Computed values

When ZrSiO₄ (zirconium silicate) [Imm2] (constrained to the GeSiO₄ lattice) is calculated with HSE06@PBE, the calculated band gap E_g is 6.02 eV. In experiments on unstrained ZrSiO4 (amorphous), the band gap is 6.0 eV.
When SnNbS₂Se₂ [P3m1] is calculated with r²SCAN+rVV10 (remark: doubtful: it includes the strain energy of another functional's geometry), the E_f is -0.75 eV/atom.
When ordered Sn₀.₅Ge₀.₃Si₀.₂ [Cm] is calculated with r²SCAN (remark: doubtful: it includes the strain energy of another functional's geometry), the E_f is 0.08 eV/atom.
We ran GW (G0W0 from LDA) on cubic perovskite strontium titanate (constrained to the BaTiO₃ lattice) and found that its calculated band gap E_g is 3.11 eV. In the lab, unstrained SrTiO3 (perovskite, Pm-3m) shows a band gap of 3.26 eV.
We ran LDA on Co₂NiSi₆ (cobalt nickel silicide) [P3̄m1] and found that its volume is 12.4 A^3/atom.
We ran optB88-vdW on WReS2Se2 [P-6m2] (remark: without LO-TO splitting) and found that its highest optical phonon frequency at Γ is 412 cm⁻¹.
When In₂ScLaO₆ (indium scandium lanthanum oxide) [P6̄m2] is calculated with HSE06, the calculated band gap E_g is 2.56 eV.
We ran PBE+D3 on Sn3C2Ge [Imm2] and found that its DOS within ~0.2 eV of E_F is 0.081 states/eV per atom, its Voigt–Reuss–Hill shear modulus is 55.03 GPa and its Young's modulus E in the Hill approximation is 134.8 GPa.
When Ti3Nb3Al2C4 [P-3m1] is calculated with rSCAN, the volume is 13.1 A^3/atom.
We ran TPSS on ZrPd3Si2Ge2 [Pm] (remark: doubtful: it includes the strain energy of another functional's geometry) and found that its E_f is -0.41 eV/atom.
When a nanosheet of MoTe₂ (molybdenum ditelluride) is calculated with rev-vdW-DF2, the CBM effective mass is 0.58 m_e.
When β1-NiZn (+0.5% uniaxial strain parallel to [110]) is calculated with PBE (remark: without LO-TO splitting), the highest optical phonon frequency at Γ is 248 cm⁻¹.
We ran revPBE on Mg₂Pb₄S₅Se [P3m1] and found that its calculated direct gap E_g,dir is 1.744 eV.
We ran PBEsol on RbBiO3 [Pm-3m] (-2.4% uniaxial strain along [110]) and found that its mass density is 7.424 g/cm^3, its average nearest-neighbor distance ⟨d_NN⟩ is 2.286 angstrom, its shortest bond length from Bi to its first coordination sphere is 2.118 angstrom, its maximum first-shell Bi–neighbour separation r_max is 2.136 angstrom and its average transverse strain is 0.613 %.
When CeNi₄Ge (cerium nickel germanide) [Cmmm] is calculated with rSCAN (remark: doubtful: it includes the strain energy of another functional's geometry), the E_f is -0.46 eV/atom.
When a nanosheet of CrPTe₄ is calculated with PBE, the electron work function is 4.82 eV.
When ordered Sn₀.₅Si₀.₅O₂ [I4₁md] is calculated with rigid-ion Morse (force field), the softest optical mode frequency at q = 0 (negative if unstable) is -213.0 cm⁻¹.
When the Cu-Al compound CuAl₄ [I4/mmm] is calculated with PET-OMat-S (machine-learned potential), the E_f is -0.07 eV/atom.
When Bi2Pd [I4/mmm] is calculated with LDA (remark: without LO-TO splitting), the highest optical phonon frequency at Γ is 112 cm⁻¹.
We ran rSCAN on MgCdCuO₃ (magnesium cadmium copper oxide) [Cmcm] (remark: doubtful: it includes the strain energy of another functional's geometry) and found that its E_f is -1.55 eV/atom.
We ran PBEsol on the Fe-Co compound Fe₃Co₇ [Amm2] ((001) biaxial strain, ε_∥ = +2%, ε_⊥ = 0) and found that its DOS within ~0.2 eV of E_F is 1.204 states/eV per atom, its spin polarization near the Fermi level is -63.23 %, its largest on-site spin moment is 2.438 Bohr magnetons and its half-trace of the in-plane stress tensor (compression negative) is 8.540 GPa.
We ran HSE06 on Zn₄S₃O [P3m1] ((0001) biaxial strain, ε_∥ = +2%, ε_⊥ = 0) (remark: doubtful: it includes the strain energy of another functional's geometry) and found that its E_strained − E_unstrained is -5.433 meV/atom.
We ran HSE06@PBE on HfZr₂GeO₈ [I4̄] ((001) plane strained biaxially by +0.5%) and found that its calculated direct gap E_g,dir is 6.293 eV.
When beta-manganese dioxide [P4₂/mnm] (+2% uniaxial strain parallel to [001]) is calculated with r²SCAN, the magnetic moment is 0.00 μ_B/atom.
We ran r²SCAN on Sc₃GaAl₂N₆ (scandium gallium aluminum nitride) [Amm2] ((100) plane strained biaxially by -1.2%) and found that its CBM effective mass is 0.64 m_e.
We ran LDA on the Au-Ag-Sn compound Au₃Ag₃Sn₂ [Pmm2] (+1.6% uniaxial strain parallel to [010]) (remark: doubtful) and found that its DOS within ~0.2 eV of E_F is 0.294 states/eV per atom.
We ran PBE on Co2CS [Pmn21] and found that its calculated band gap E_g is 0.00 eV.
We ran PBE0@PBE on a nanosheet of Ga₄TeSeS₂ (biaxially strained in plane by +1%) (remark: doubtful) and found that its valence band maximum below the vacuum level is 6.56 eV.
We ran PBEsol on thortveitite-type indium germanate [C2/m] (-1.2% uniaxial strain parallel to [001]) and found that its directional harmonic mean hole mass ⟨1/m_h*⟩⁻¹ is 1.222 m_e, its E_strained − E_unstrained is 0.787 meV/atom and its uniaxial normal stress (compression negative) is -1.578 GPa.
We ran LDA on ordered Ge₀.₇₅Si₀.₂₅O₂ [Cmmm] ((001) plane strained biaxially by +1%) and found that its calculated band gap E_g is 2.08 eV.
We ran PBEsol on In₂Te₅ (diindium pentatelluride) [I4/m] (under uniaxial strain of +2.25% in the [001] direction, other dimensions fixed) and found that its softest optical mode frequency at q = 0 (negative if unstable) is 39.38 cm⁻¹.
When MgZnSn₂O₆ (magnesium zinc tin oxide) [R3] ((0001) plane strained biaxially by -1.5%) is calculated with rigid-ion Morse (force field), the volume is 11.1 A^3/atom.